Simulation summary

compound & symmetry & case & theory & remark & substitution energy [eV] \\
\hline
Na₅CuO₂S & P4/mmm & Mg atom occupying a Cu lattice site, 1 in 4 & HSE06 & doubtful: it includes the strain energy of another functional's geometry & -0.29 \\